Computed values

Sr2MnPt3Si4 (C222), Pd substituting for Pt (4-fold site), 1 in 9 by optB86b-vdW -> D(E) averaged from about 0.4 eV below to about 0.4 eV above E$_F$ 0.538 states/eV per atom, spin polarization near the Fermi level -4.81 %, net spin magnetization integrated over the cell 8.619 μB, highest spin magnetic moment among all atomic sites 2.981 μB
CuGaCl$_2$I$_2$ (P1), neutral Cu vacancy, 36-atom cell by DFT-r2SCAN -> highest spin magnetic moment among all atomic sites 0.155 μB
Ba$_3$Au (Cmcm) by DFT-r2SCAN -> V/N 49.1 Å³ per atom
HfPt$_2$ (I4/mmm), (101) surface, 12.7 Å film by r2SCAN+SOC -> D(E) averaged from about 0.2 eV below to about 0.2 eV above E$_F$ 0.435 states/eV per atom
FeIr2Ni (I-4m2) by SevenNet-l3i5 (machine-learned potential) -> V/N 12.7 Å³ per atom
Hf2GaC (R-3m) by HSE12 -> D(E) averaged from about 0.2 eV below to about 0.2 eV above E$_F$ 0.215 states/eV per atom, mean carrier speed at the Fermi energy 7.717 10⁵ m/s
Mo$_2$STe$_3$ (C2/m), two-dimensional crystal, 4 layers by DFT (LDA) -> conduction band minimum below the vacuum level 4.19 eV
SrCuO$_6$I (P312) by SevenNet-l3i5 (machine-learned potential) -> incompressibility 82 GPa